Computed values

ordered Sc₀.₈In₀.₂N [Immm, no. 71], (010) surface plane, 4.5 Å thick film by DFT-LDA -> electron affinity 3.31 eV
Pb5Se4Te [C2/m], (100) surface, 6.3 Å film by DFT (PBEsol) -> electron affinity 4.14 eV